Simulation summary

Calculations on Ca1 Se4 Sr3 (Cmmm) (-2.4% biaxial strain in the (001) plane) with DFT-PBE yield an a of 8.585 Å, a lattice constant b of 12.14 Å, a lattice parameter c of 4.470 Å, a crystal density of 4.411 g/cm^3, a mean nearest-neighbor separation of 3.020 Å and a shortest Se–X distance (X in the first shell) of 2.975 Å.
Calculations on InAlPSb (P-4m2) (-1% uniaxial strain along [100]) with DFT-PBEsol yield an average volume per atom of 27 A^3/atom.
With PET-OMAD-S (machine-learned potential), we obtain for CaHfLi2Sn4 (P4/mmm) an average volume per atom of 22 A^3/atom.
With DFT-PBEsol, we obtain for Ga1 In2 N3 (Imm2) an average volume per atom of 14 A^3/atom.
With Tersoff (force field), we obtain for Ge1 Si5 (I-4m2) (-2.25% biaxial strain in the (001) plane, other dimensions held) a lowest zone-centre optic mode frequency (negative when imaginary) of 167.7 cm-1.
With SevenNet-l3i5 (machine-learned potential), we obtain for Pd2TeSe (P-6m2) a lowest zone-centre optic mode frequency (negative when imaginary) of -90.46 cm-1.
Calculations on Al2 B1 Ga1 Sb4 (P3m1) with SevenNet-0 (machine-learned potential) yield a lowest zone-centre optic mode frequency (negative when imaginary) of 27.33 cm-1.
Calculations on TiTaNb2N4 (P3m1) with DFT (r2SCAN) (remark: doubtful: it includes the strain energy of another functional's geometry) yield an enthalpy of formation of -1.4 eV per atom.